Computed values

| compound | space group | system | theory | remark | maximum zone-center phonon frequency (no LO-TO splitting) [cm^-1] |
|---|---|---|---|---|---|
| Ga4NAs3 | Pmm2 | on the lattice of Ga4NP3 | PET-MAD-S 1.6 (machine-learned potential) | without LO-TO splitting | 593 |
| SnPtS2Se2 | P-3m1 | - | r2SCAN+D3(BJ) | without LO-TO splitting | 344 |
| Ga4Cu2Fe | I4/mmm, No. 139 | - | DFT (r2SCAN) | without LO-TO splitting | 292 |
| AlLuB2O6 | R-3, No. 148 | - | DFT (r2SCAN) | without LO-TO splitting | 1249 |